We ran r2SCAN on W-for-Sc substitution at the Σ3 (112)[1-10] STGB of L1_2 Al3Sc (solute swapped for a Sc atom 0.9 Å from the plane of the boundary, one per 1.64 nm² of boundary area) (remark: not checked against measurements) and found that its E_seg relative to a substitutional site in bulk Al3Sc (negative if bound) is -0.54 eV.